With LAK on r²SCAN geometries, we obtain for GaAs (F-43m) with Hg on 1.56% of the Ga sites (3.4×10²⁰ cm⁻³) (periodic array of neutral dopants, at the undoped r2SCAN lattice, no spin-orbit coupling) (remark: not checked against measurements) a doping-induced shift of the lowest sublevel of the split valence band edge of -0.322 eV, a spectral weight of the lowest VBM-derived level of 17 %, a ΔE on doping of the 2nd-lowest split VBM level of 0.123 eV and a spectral weight of the second-lowest sublevel of the split valence band edge of 81 %. With HSE06 on r²SCAN geometries, we obtain for GaN (P63mc) with F on 6.25% of the N sites (2.7×10²¹ cm⁻³) (periodic array of neutral dopants, at the undoped r2SCAN lattice, site symmetry m, no spin-orbit coupling) (remark: not checked against measurements; another form is close in energy, and other methods may prefer it) a doping-induced shift of the lowest sublevel of the split valence band edge of -0.171 eV, a spectral weight of the lowest VBM-derived level of 38 %, a ΔE on doping of the 2nd-lowest split VBM level of -0.118 eV and a spectral weight of the second-lowest sublevel of the split valence band edge of 43 %. Calculations on β-Ga2O3:Se (C2/m) with [Se] = 1.6×10²¹ cm⁻³ (4.17% of the Ga sites) (ordered neutral dopants, site CN = 4 (O neighbors), undoped-host lattice (r2SCAN), site sym. m, w/o SOC) with HSE06 on r²SCAN geometries (remark: not checked against measurements; another form is close in energy, and other methods may prefer it) yield an energy of the lowest majority-spin VBM-derived level relative to the undoped VBM of -0.072 eV, a share of the majority-spin VBM spectral weight carried by the lowest split level of 13 %, an energy of the second-lowest majority-spin VBM-derived level relative to the undoped VBM of 0.030 eV and a share of the valence-band-edge spectral weight in its second-lowest split component (majority spin) of 70 %.